DFT results

At the hybrid DFT (HSE06) level, Mg₄Se₃O in No. 221 shows a density of 4.043 g/cm³, a mean distance to the nearest neighbour of 2.620 Å, a lattice constant a of 5.239 Å, a mean distance from O to its 6 nearest neighbours of 2.620 Å and a mean distance from Se to its 6 nearest neighbours of 2.620 Å.

At the DFT (PBEsol) level, Cd_Tl in KTlI₂ in No. 166 (1 in 7) shows a theoretical widest gap near the Fermi level of 1.611 eV and a theoretical gap between filled and empty levels of 0.207 eV.

According to PET-OMAD-S (machine-learned potential), Pd₅PtB₄ in No. 5 has a bulk modulus of 216 GPa.

According to DD-RSH-CAM, Pd_Al in calcium titanate-type MgAl₂O₄ (1 in 12) has a theoretical gap between filled and empty levels of 4.868 eV, a net spin moment of the cell of 1 μB and a largest spin moment on one atom of 0.684 μB.

At the DFT (r2SCAN) level, Cd substituting for Zn (next to 12 Ni, 1 Zn and 3 Zr) in ZrNi8Zn3 in P3m1 (1 in 9) shows a substitution energy of 0.31 eV.

According to PBEsol+D3, a sheet of Bi₂Sb₄SeTe₈ in No. 8 (1 layer) (remark: doubtful) has an electron affinity of 4.30 eV.

At the DFT (PBEsol) level, Se_As (next to 4 Ga) in ordered In₀.₅Ga₀.₅As₀.₅Sb₀.₅ in No. 115 (1 in 8) (remark: doubtful) shows a substitution energy of -0.15 eV.

According to DFT (PBEsol), In_Hg (site 1 of 3) in Cd₃Hg₃S₅Se in No. 1 (1 in 9) has a theoretical gap between filled and empty levels of 0.000 eV.

At the r²SCAN+D3(BJ)-ATM level, a neutral Te vacancy (site 2 of 3) in Ga4Al4Te3Se5 in P3m1 (48-atom cell, from the pure elements) shows a defect formation energy of 2.19 eV.

According to DFT (r2SCAN), As_Sn in Pd₆SnBi₂ in No. 8 (1 in 4) (remark: doubtful) has a substitution energy of 1.13 eV.

At the HISS+SOC level, the (1 0 0) surface of TaNbSn in No. 107 (7.0 Å film) (remark: doubtful: it includes the strain energy of another functional's geometry) shows a surface energy of 2.50 J/m².

According to DFT (PBEsol), Se_O (next to 1 Nb and 2 Ru) in RuNbO₄ in No. 113 (1 in 16) has a substitution energy of 4.31 eV.

At the PET-MAD-S 1.6 (machine-learned potential) level, a sheet of Ta2AgF12 in P-1 (1 layer) (remark: doubtful: it includes the strain energy of another functional's geometry) shows an energy of formation of -3.03 eV per atom.

At the WC level, the (0 1 0) surface of TiTaAl₄ in No. 63 (18.2 Å film) shows a work function of 3.95 eV.

At the hybrid DFT (HSE06) level, CsKSeF₆ in No. 149 shows a theoretical widest gap near the Fermi level of 5.846 eV and a theoretical gap between filled and empty levels of 5.846 eV.

According to hybrid DFT (HSE06), Co₅PtNi₂ in No. 8 has a theoretical band gap of 0.00 eV.

According to hybrid DFT (HSE06), the (1 1 0) surface of SrRhAuGa₂ in No. 129 (8.7 Å film) has a theoretical band gap of 0.00 eV.

At the optB88-vdW level, V_N⁰ in Hf₃C₂N in No. 164 (54-atom cell) shows a density of states within about 0.4 eV of the Fermi level of 0.167 states/eV per atom.

At the DFT (r2SCAN) level, Ti_Hg in stannite Cu₂HgSiTe₄ in No. 121 (1 in 4) shows a lattice constant a of 6.153 Å, a lattice constant c of 11.81 Å, a mean distance from the doped site to its 4 nearest neighbours of 2.788 Å and a change in volume per atom of -0.243 %.

At the mTASK level, Nb₁₀Ga₆C in No. 162 shows a density of states within about 0.4 eV of the Fermi level of 0.491 states/eV per atom.

At the HSEsol level, the (1 0 1) surface of Rb₂PoCl₆ in No. 87 (17.9 Å film) shows an ionization potential of 7.39 eV.

According to hybrid DFT (HSE06), Zr substituting for In in InTe in Fm-3m (1 in 16) has a density of states within about 0.4 eV of the Fermi level of 0.375 states/eV per atom.

According to DFT (PBEsol), LaTa₂Ir₂ in No. 139 has a density of states within about 0.4 eV of the Fermi level of 0.616 states/eV per atom, a shear modulus (Hill average) of 58.40 GPa, a Young's modulus (Hill average) of 157.0 GPa, an elastic constant C11 of 264.1 GPa, an elastic constant C12 of 135.3 GPa and an elastic constant C13 of 125.5 GPa.

According to hybrid DFT (HSE06), a neutral P interstitial in MnPt5P in P4/mmm (28-atom cell, from the pure elements) (remark: doubtful: it includes the strain energy of another functional's geometry) has a defect formation energy of 2.06 eV.